First-principles data

- bare Ru(0001), reaction [C2H5O]* + Hf(MeCp)2Me(OMe) → Me* + [C2H5O]Hf(MeCp)2(OMe) (Hf(MeCp)2Me(OMe) = methoxo(methyl)bis(methylcyclopentadienyl)hafnium) at a full inhibitor layer of ethanol (bound by EtOH → C2H5O* + ½ H2; 5.7 per nm²), 1.57 nm² cell, gas at 10 Pa: transition-state theory on optB88-vdW//r2SCAN+rVV10 (remark: not checked against measurements; an unconfirmed saddle; the separated products may be too high; with estimated vibrations) log10 of the site-normalised net rate (s⁻¹) at 150 °C, parallel reactions not considered -19.4, log10 of the site-normalised net rate (s⁻¹) at 250 °C, parallel reactions not considered -16.6, log10 of the site-normalised net rate (s⁻¹) at 350 °C, parallel reactions not considered -14.6
- amorphous SiO2 with 4.1 OH per nm², reaction O-H* + Hf(NMe2)4 → O-Hf(NMe2)3* + HNMe2 (Hf(NMe2)4 = tetrakis(dimethylamido)hafnium) at a full inhibitor layer of (3-aminopropyl)triethoxysilane (bound by APTES + H* → SiC7H18NO2* + C2H6O; 1.4 per nm²), 1.45 nm² cell, gas at 10 Pa: transition-state theory on ωB97M-V//r2SCAN+rVV10 (remark: not checked against measurements; from a constrained structure, not a true saddle; one patch of a glass that a learned potential made; the slab has a lower form; with estimated vibrations) log10 of the site-normalised net rate (s⁻¹) at 150 °C, parallel reactions not considered 4.1, log10 of the site-normalised net rate (s⁻¹) at 250 °C, parallel reactions not considered 3.6, log10 of the site-normalised net rate (s⁻¹) at 350 °C, parallel reactions not considered 2.7
- clean (110) facet of W, reaction Hf(NMe2)4 → Hf(NMe2)3* + NMe2* (Hf(NMe2)4 = tetrakis(dimethylamido)hafnium) at a full inhibitor layer of butanethiol (bound by BuSH → C4H9* + S* + ½ H2; 2.7 per nm²), lateral cell area 1.48 nm², under 10 Pa of gas: transition-state theory on rev-vdW-DF2//r2SCAN+rVV10 (remark: not checked against measurements; the inhibitors move aside, over an unknown barrier; with estimated vibrations) log10 of the site-normalised net rate (s⁻¹) at 150 °C, parallel reactions not considered -17.7, log10 of the site-normalised net rate (s⁻¹) at 250 °C, parallel reactions not considered -15.8, log10 of the site-normalised net rate (s⁻¹) at 350 °C, parallel reactions not considered -15.8
- β-Si3N4(0001) with 6.0 OH and 6.0 NH per nm², carrying the product of O-H* + Ru(tmm)(CO)3 → O-Ru(CO)3(tmm·H)*, reaction Ru(CO)3(tmm·H)* + H2 → Ru(CO)2(tmm·H)(H2)* + CO, 1.50 nm² cell, gas at 10 Pa: transition-state theory on HSE06-D3(BJ)//r2SCAN+rVV10 (remark: not checked against measurements; a lower path may exist; the ligand could probably leave far faster unaided; the slab has a lower form) log10 of the site-normalised net rate (s⁻¹) at 150 °C, parallel reactions not considered -6.5, log10 of the site-normalised net rate (s⁻¹) at 250 °C, parallel reactions not considered -4.2, log10 of the site-normalised net rate (s⁻¹) at 350 °C, parallel reactions not considered -2.6, log10 of the site-normalised net rate (s⁻¹) at 450 °C, parallel reactions not considered -1.4
- TiN (100), bare, reaction Ru(EtCp)2 → C14H17Ru* + H* (by C-H scission, on the surface's metal atoms; Ru(EtCp)2 = bis(ethylcyclopentadienyl)ruthenium) at a full inhibitor layer of trimethoxy(propyl)silane (bound by Si(nPr)(OMe)3 → SiC5H13O2* + CH3O*; 1.7 per nm²), less one molecule per cell,, lateral cell area 1.78 nm², under 10 Pa of gas: transition-state theory on rev-vdW-DF2//r2SCAN+rVV10 (remark: not checked against measurements; a higher saddle may lie on the way; assumes that the H is carried off; from a constrained structure, not a true saddle; its electronic state is in doubt; other bonds change too; with estimated vibrations) log10 of the site-normalised net rate (s⁻¹) at 150 °C, parallel reactions not considered -4.4, log10 of the site-normalised net rate (s⁻¹) at 250 °C, parallel reactions not considered -3.7, log10 of the site-normalised net rate (s⁻¹) at 350 °C, parallel reactions not considered -3.2
- amorphous Al2O3 with 7.2 OH per nm², reaction [C4H12NSi]* + Ru(tmm)(CO)3 → [C4H12NSi]Ru(tmm)(CO)2* + CO (Ru(tmm)(CO)3 = tricarbonyl(trimethylenemethane)ruthenium) at a full inhibitor layer of bis(dimethylamino)dimethylsilane (bound by SiMe2(NMe2)2 + H* → SiC4H12N* + C2H7N; 1.8 per nm²), less one molecule per cell,, 1.11 nm² cell, gas at 10 Pa: transition-state theory on ωB97M-V//r2SCAN+rVV10 (remark: not checked against measurements; an unconfirmed saddle; one patch of a glass that a learned potential made; the slab has a lower form; with estimated vibrations) log10 of the site-normalised net rate (s⁻¹) at 150 °C, parallel reactions not considered -14.9, log10 of the site-normalised net rate (s⁻¹) at 250 °C, parallel reactions not considered -12.1, log10 of the site-normalised net rate (s⁻¹) at 350 °C, parallel reactions not considered -10.2
- OH-terminated amorphous HfO2 (6.7 OH nm⁻²), reaction C6H11O* + H* → C6H12O at a full inhibitor layer of 3-hexyne (bound by hexyne + H* → C6H11*; 2.5 per nm²), 1.19 nm² of surface per supercell: transition-state theory on HSE06-D3(BJ)//r2SCAN+rVV10 (remark: r2SCAN+rVV10 missed its lab check on layers' densities and losses; one patch of a glass that a learned potential made) log10 of the site-normalised net rate (s⁻¹) at 150 °C, parallel reactions not considered -2.2, log10 of the site-normalised net rate (s⁻¹) at 250 °C, parallel reactions not considered 1.9, log10 of the site-normalised net rate (s⁻¹) at 350 °C, parallel reactions not considered 4.6, log10 of the site-normalised net rate (s⁻¹) at 450 °C, parallel reactions not considered 6.6